Simulation summary

crystal  case  theory  remark  result
the reaction CCHCHCH(C)O* → CHCHC* + CCHO* on Ir(211)  -  rev-vdW-DF2  not checked against measurements  reaction energy (each species adsorbed separately) -0.66 eV
a-SiO2 (4.1 OH/nm²)  reaction Mo(cht)(CO)3 → Mo(cht)(CO)2* + CO (Mo(cht)(CO)3 = tricarbonyl(cycloheptatriene)molybdenum) at a full inhibitor layer of butylphosphonic acid (bound by BuPO3H2 + OH* → PC4H10O3* + H2O; 3.4 per nm²), less one molecule per cell,, surface cell area 1.45 nm²  ωB97M-V//r²SCAN+rVV10  not checked against measurements; a spectator ligand has slipped on or left its metal; one patch of a glass that a learned potential made; the slab has a lower form  reaction energy (from the separated reactants to the adsorbed products) 0.95 eV; reaction energy (from the separated reactants to the separated products) 1.11 eV
the reaction CH2CHC* → CHCHC* + H* on Si-terminated tetragonal MoSi2(112)  -  r²SCAN+rVV10//rev-vdW-DF2  not checked against measurements  reaction energy (each species adsorbed separately) 0.17 eV
CH2CHCH2* ⟶ CH2CHCH* + H* at the Si-terminated (011) facet of RhSi (MnP structure type, lattice constants b < a < c)  -  RPBE//rev-vdW-DF2  not checked against measurements  reaction energy (each species adsorbed separately) 0.23 eV
clean (0001) facet of Ru  reaction [C2H5O]* + Hf(MeCp)2Me(OMe) → Me* + [C2H5O]Hf(MeCp)2(OMe) (Hf(MeCp)2Me(OMe) = methoxo(methyl)bis(methylcyclopentadienyl)hafnium) at a full inhibitor layer of ethanol (bound by EtOH → C2H5O* + ½ H2; 5.7 per nm²), less one molecule per cell,, surface cell area 1.57 nm²  optB88-vdW//r²SCAN+rVV10  not checked against measurements; the separated products may be too high  reaction energy (from the separated reactants to the separated products) 0.41 eV
bare TiN(100)  reaction IMe → C5H8N2* (in which its C bonds to the surface's N; IMe = 1,3-dimethylimidazol-2-ylidene), 1.16 nm² cell  rev-vdW-DF2//r²SCAN+rVV10  not checked against measurements  reaction energy (from the separated reactants to the adsorbed products) -1.18 eV
CHC(O)CF(O)O* → CHCO* + OCFO* on Cu(111)  -  RPBE//rev-vdW-DF2  not checked against measurements  reaction energy (each species adsorbed separately) -1.99 eV
reaction SiOCH(CH2N(CH3)2)(CH3)* → dmap* + Si* on Ni/Si-terminated NiSi(111)  dmap: 1-dimethylamino-2-propoxide  RPBE//rev-vdW-DF2  not checked against measurements  reaction energy (each species adsorbed separately) -0.16 eV
clean (110) facet of W  reaction Mo(PhEt)2 → C16H19Mo* + H* (by C-H scission; Mo(PhEt)2 = bis(ethylbenzene)molybdenum), surface cell area 1.13 nm²  r²SCAN+rVV10  not checked against measurements; a structure isn't fully relaxed  reaction energy (from the separated reactants to the adsorbed products) -4.89 eV
MoO2(C2H5)I* → MoO2I* + C2H5* on Mo(110)  -  rev-vdW-DF2  this method puts whole depositions too far uphill; a bond is so stretched that an adsorbate may be little more than its pieces  reaction energy (each species adsorbed separately) -0.51 eV
H-terminated Si(100)-(2×1), one H per surface dimer atom  reaction Si-H* + Hf(MeCp)2Me(OMe) → Si-Hf(MeCp)2(OMe)* + CH4 (Hf(MeCp)2Me(OMe) = methoxo(methyl)bis(methylcyclopentadienyl)hafnium), surface cell area 1.18 nm²  r²SCAN+rVV10  not checked against measurements; the gaseous product is hardly bound there  reaction energy (from the separated reactants to the adsorbed products) -0.59 eV
F-transfer step from adsorbed AlHF to the Rh(111) surface, AlHF* → AlH* + F*  -  optB88-vdW//rev-vdW-DF2  this method puts whole depositions too far uphill; a bond is so stretched that an adsorbate may be little more than its pieces  reaction energy (each species adsorbed separately) 2.19 eV
amorphous Si2N2O surface model with NH2, OH and NH groups at respective areal densities of 1.7, 3.4 and 3.4 nm⁻²  reaction aniline → NHPh* + H* (by N-H scission, opening one of the surface's Si-N bonds), surface cell area 1.18 nm²  rev-vdW-DF2//r²SCAN+rVV10  not checked against measurements; its edge-sharing tetrahedra may be unusually reactive; one patch of a glass that a learned potential made; the slab has a lower form  reaction energy (from the separated reactants to the adsorbed products) -0.67 eV
surface reaction SiH3CH2CHCH2_ads → CH2CHCH2_ads + SiH3_ads on NiSi2(111), Si termination  -  optB88-vdW//rev-vdW-DF2  not checked against measurements  reaction energy (each species adsorbed separately) -0.42 eV
Cu2O(100) with 5.6 bridging OH per 100 Å² (model for the native oxide on copper)  reaction [C2H3O2]* + Ru(tmm)(CO)3 → [C2H3O2]Ru(tmm)(CO)2* + CO (Ru(tmm)(CO)3 = tricarbonyl(trimethylenemethane)ruthenium) at a full inhibitor layer of acetic acid (bound by AcOH + OH* → C2H3O2* + H2O; 5.6 per nm²), surface cell area 1.43 nm²  HSE06-D3(BJ)//r²SCAN+rVV10  not checked against measurements; the separated products may be too high  reaction energy (from the separated reactants to the separated products) 0.99 eV
Al(CH3CH(CH3)O)(CH3)* → Al(CH3)* + CH3CH(CH3)O* on the Al-terminated γ-TiAl(110) surface  -  RPBE//rev-vdW-DF2  this method puts whole depositions too far uphill  reaction energy (each species adsorbed separately) 0.22 eV